BaAgTaSe4 in No. 11 was studied in r2SCAN+rVV10 shifted to the HSE06 gap, where its theoretical E_onset − E_g equals 0.07 eV, its direct optical absorption onset E_onset at 10 μm⁻¹ equals 2.77 eV, its α_direct at λ = 589 nm equals 0.00 per μm and its ideal solar cell efficiency for a 0.5 μm thick absorber with direct absorption only equals 12.2 %.
Within r2SCAN shifted to the HSE06 gap, Ca7RuN6 in Pbcn is found to have a theoretical E_onset − E_g of 0.03 eV, a direct optical absorption onset E_onset at 10 μm⁻¹ of 1.31 eV, an α_direct at λ = 589 nm of 19 per μm and an ideal solar cell efficiency for a 0.5 μm thick absorber with direct absorption only of 32.1 %.
Within r2SCAN shifted to the HSE06 gap, KPdF4 in No. 63 is found to have a theoretical E_onset − E_g of 0.70 eV, a direct optical absorption onset E_onset at 10 μm⁻¹ of 2.46 eV, an α_direct at λ = 589 nm of 0.00 per μm and an ideal solar cell efficiency for a 0.5 μm thick absorber with direct absorption only of 8.8 %.
TlPuGeO5 in No. 2 was studied in r2SCAN shifted to the HSE06 gap, where its theoretical E_onset − E_g equals 0.25 eV, its direct optical absorption onset E_onset at 10 μm⁻¹ equals 2.60 eV, its α_direct at λ = 589 nm equals 2.1 per μm and its ideal solar cell efficiency for a 0.5 μm thick absorber with direct absorption only equals 18.8 %.
CrVAsO6 in No. 102 was studied in r2SCAN+U shifted to the HSE06 gap, where its theoretical E_onset − E_g equals 0.00 eV, its direct optical absorption onset E_onset at 10 μm⁻¹ equals 3.11 eV, its α_direct at λ = 589 nm equals 0.00 per μm and its ideal solar cell efficiency for a 0.5 μm thick absorber with direct absorption only equals 11.5 %.
TiVMoO6 in P42nm was studied in r2SCAN+U shifted to the HSE06 gap, where its theoretical E_onset − E_g equals 0.05 eV, its direct optical absorption onset E_onset at 10 μm⁻¹ equals 1.81 eV, its α_direct at λ = 589 nm equals 6.4 per μm and its ideal solar cell efficiency for a 0.5 μm thick absorber with direct absorption only equals 27.5 %.
Within r2SCAN shifted to the HSE06 gap, SrLa2RhO6 in P21/c is found to have a theoretical E_onset − E_g of 0.17 eV, a direct optical absorption onset E_onset at 10 μm⁻¹ of 1.93 eV, an α_direct at λ = 589 nm of 23 per μm and an ideal solar cell efficiency for a 0.5 μm thick absorber with direct absorption only of 13.8 %.
SbS2 in P21 was studied in r2SCAN+rVV10 shifted to the HSE06 gap, where its theoretical E_onset − E_g equals 0.13 eV, its direct optical absorption onset E_onset at 10 μm⁻¹ equals 2.24 eV, its α_direct at λ = 589 nm equals 7.0 per μm and its ideal solar cell efficiency for a 0.5 μm thick absorber with direct absorption only equals 23.8 %.
Within r2SCAN+rVV10 shifted to the HSE06 gap, Rb3AlSb2 in No. 72 is found to have a theoretical E_onset − E_g of 0.35 eV, a direct optical absorption onset E_onset at 10 μm⁻¹ of 1.95 eV, an α_direct at λ = 589 nm of 14 per μm and an ideal solar cell efficiency for a 0.5 μm thick absorber with direct absorption only of 22.6 %.
RbLi2BiI6 in No. 148 was studied in r2SCAN shifted to the HSE06 gap+SOC, where its theoretical E_onset − E_g equals 0.10 eV, its direct optical absorption onset E_onset at 10 μm⁻¹ equals 2.67 eV, its α_direct at λ = 589 nm equals 0.00 per μm and its ideal solar cell efficiency for a 0.5 μm thick absorber with direct absorption only equals 9.3 %.
BaAgBiS3 in No. 11 was studied in r2SCAN+rVV10 shifted to the HSE06 gap, where its theoretical E_onset − E_g equals 0.64 eV, its direct optical absorption onset E_onset at 10 μm⁻¹ equals 3.18 eV, its α_direct at λ = 589 nm equals 0.35 per μm and its ideal solar cell efficiency for a 0.5 μm thick absorber with direct absorption only equals 11.6 %.
Tl2PaU2S6 in No. 12 was studied in r2SCAN+rVV10 shifted to the HSE06 gap, where its theoretical E_onset − E_g equals 0.00 eV, its direct optical absorption onset E_onset at 10 μm⁻¹ equals 1.18 eV, its α_direct at λ = 589 nm equals 15 per μm and its ideal solar cell efficiency for a 0.5 μm thick absorber with direct absorption only equals 32.9 %.
Within r2SCAN shifted to the HSE06 gap+SOC, SrBeTh2N4 in No. 63 is found to have a theoretical E_onset − E_g of 0.90 eV, a direct optical absorption onset E_onset at 10 μm⁻¹ of 3.41 eV, an α_direct at λ = 589 nm of 0.00 per μm and an ideal solar cell efficiency for a 0.5 μm thick absorber with direct absorption only of 8.2 %.
Within r2SCAN+rVV10 shifted to the HSE06 gap, Sr4Te3S in No. 13 is found to have a theoretical E_onset − E_g of 0.71 eV, a direct optical absorption onset E_onset at 10 μm⁻¹ of 3.34 eV, an α_direct at λ = 589 nm of 0.00 per μm and an ideal solar cell efficiency for a 0.5 μm thick absorber with direct absorption only of 2.5 %.
RaPb2S3 in No. 71 was studied in r2SCAN+rVV10 shifted to the HSE06 gap, where its theoretical E_onset − E_g equals 0.12 eV, its direct optical absorption onset E_onset at 10 μm⁻¹ equals 2.44 eV, its α_direct at λ = 589 nm equals 0.00 per μm and its ideal solar cell efficiency for a 0.5 μm thick absorber with direct absorption only equals 15.8 %.
CsIrNbO6 in No. 74 was studied in r2SCAN shifted to the HSE06 gap, where its theoretical E_onset − E_g equals 0.03 eV, its direct optical absorption onset E_onset at 10 μm⁻¹ equals 1.92 eV, its α_direct at λ = 589 nm equals 21 per μm and its ideal solar cell efficiency for a 0.5 μm thick absorber with direct absorption only equals 30.9 %.
Within r2SCAN shifted to the HSE06 gap, LiScTeS4 in No. 74 is found to have a theoretical E_onset − E_g of 0.82 eV, a direct optical absorption onset E_onset at 10 μm⁻¹ of 2.20 eV, an α_direct at λ = 589 nm of 3.0 per μm and an ideal solar cell efficiency for a 0.5 μm thick absorber with direct absorption only of 11.3 %.
C9H4Ag2N2O3 in No. 15 was studied in r2SCAN+rVV10 shifted to the HSE06 gap, where its theoretical E_onset − E_g equals 0.01 eV, its direct optical absorption onset E_onset at 10 μm⁻¹ equals 3.44 eV, its α_direct at λ = 589 nm equals 0.00 per μm and its ideal solar cell efficiency for a 0.5 μm thick absorber with direct absorption only equals 12.0 %.
Within r2SCAN+U shifted to the HSE06 gap, SrCr(PO4)2 in No. 2 is found to have a theoretical E_onset − E_g of 0.05 eV, a direct optical absorption onset E_onset at 10 μm⁻¹ of 2.52 eV, an α_direct at λ = 589 nm of 5.0 per μm and an ideal solar cell efficiency for a 0.5 μm thick absorber with direct absorption only of 25.8 %.
Bi6FeTi4O18 in No. 42 was studied in r2SCAN+U shifted to the HSE06 gap, where its theoretical E_onset − E_g equals 1.43 eV, its direct optical absorption onset E_onset at 10 μm⁻¹ equals 4.18 eV, its α_direct at λ = 589 nm equals 0.51 per μm and its ideal solar cell efficiency for a 0.5 μm thick absorber with direct absorption only equals 6.7 %.
MoSe3SBr in No. 2 was studied in r2SCAN+rVV10 shifted to the HSE06 gap, where its theoretical E_onset − E_g equals 0.35 eV, its direct optical absorption onset E_onset at 10 μm⁻¹ equals 2.55 eV, its α_direct at λ = 589 nm equals 0.00 per μm and its ideal solar cell efficiency for a 0.5 μm thick absorber with direct absorption only equals 15.2 %.
Within r2SCAN+rVV10 shifted to the HSE06 gap, TlPbSeCl in R3m is found to have a theoretical E_onset − E_g of 0.34 eV, a direct optical absorption onset E_onset at 10 μm⁻¹ of 2.78 eV, an α_direct at λ = 589 nm of 1.5 per μm and an ideal solar cell efficiency for a 0.5 μm thick absorber with direct absorption only of 23.4 %.
Within r2SCAN shifted to the HSE06 gap, La2CuRhO6 in No. 148 is found to have a theoretical E_onset − E_g of 0.24 eV, a direct optical absorption onset E_onset at 10 μm⁻¹ of 1.10 eV, an α_direct at λ = 589 nm of 37 per μm and an ideal solar cell efficiency for a 0.5 μm thick absorber with direct absorption only of 21.1 %.
Pb2GeI6 in No. 166 was studied in r2SCAN shifted to the HSE06 gap+SOC, where its theoretical E_onset − E_g equals 0.07 eV, its direct optical absorption onset E_onset at 10 μm⁻¹ equals 2.80 eV, its α_direct at λ = 589 nm equals 0.00 per μm and its ideal solar cell efficiency for a 0.5 μm thick absorber with direct absorption only equals 16.9 %.
Na3LaU2Te6 in No. 12 was studied in r2SCAN+rVV10 shifted to the HSE06 gap, where its theoretical E_onset − E_g equals 0.03 eV, its direct optical absorption onset E_onset at 10 μm⁻¹ equals 1.54 eV, its α_direct at λ = 589 nm equals 14 per μm and its ideal solar cell efficiency for a 0.5 μm thick absorber with direct absorption only equals 31.8 %.
K3Au3Bi2 in No. 166 was studied in r2SCAN+rVV10 shifted to the HSE06 gap, where its theoretical E_onset − E_g equals 0.03 eV, its direct optical absorption onset E_onset at 10 μm⁻¹ equals 1.79 eV, its α_direct at λ = 589 nm equals 40 per μm and its ideal solar cell efficiency for a 0.5 μm thick absorber with direct absorption only equals 31.9 %.
Within r2SCAN+rVV10 shifted to the HSE06 gap, BiCl in No. 12 is found to have a theoretical E_onset − E_g of 0.10 eV, a direct optical absorption onset E_onset at 10 μm⁻¹ of 2.04 eV and an ideal solar cell efficiency for a 0.5 μm thick absorber with direct absorption only of 28.3 %.
Within r2SCAN shifted to the HSE06 gap, AgCoS2 in No. 166 is found to have a theoretical E_onset − E_g of 1.21 eV, a direct optical absorption onset E_onset at 10 μm⁻¹ of 2.57 eV, an α_direct at λ = 589 nm of 0.00 per μm and an ideal solar cell efficiency for a 0.5 μm thick absorber with direct absorption only of 5.4 %.
Within r2SCAN shifted to the HSE06 gap, Ba5(O2)(PO4)3 in No. 176 is found to have a theoretical E_onset − E_g of 0.43 eV, a direct optical absorption onset E_onset at 10 μm⁻¹ of 7.32 eV, an α_direct at λ = 589 nm of 0.00 per μm and an ideal solar cell efficiency for a 0.5 μm thick absorber with direct absorption only of 2.0 %.
Within r2SCAN shifted to the HSE06 gap, TlAg5F6 in No. 12 is found to have a theoretical E_onset − E_g of 0.72 eV, a direct optical absorption onset E_onset at 10 μm⁻¹ of 3.63 eV, an α_direct at λ = 589 nm of 0.00 per μm and an ideal solar cell efficiency for a 0.5 μm thick absorber with direct absorption only of 2.3 %.
Within r2SCAN+rVV10 shifted to the HSE06 gap, ScAsS3 in No. 62 is found to have a theoretical E_onset − E_g of 0.11 eV, a direct optical absorption onset E_onset at 10 μm⁻¹ of 3.03 eV, an α_direct at λ = 589 nm of 4.7 per μm and an ideal solar cell efficiency for a 0.5 μm thick absorber with direct absorption only of 26.6 %.
Within r2SCAN+U shifted to the HSE06 gap, Sr2VMoO6 in Fmm2 is found to have a theoretical E_onset − E_g of 0.35 eV, a direct optical absorption onset E_onset at 10 μm⁻¹ of 1.51 eV, an α_direct at λ = 589 nm of 54 per μm and an ideal solar cell efficiency for a 0.5 μm thick absorber with direct absorption only of 23.4 %.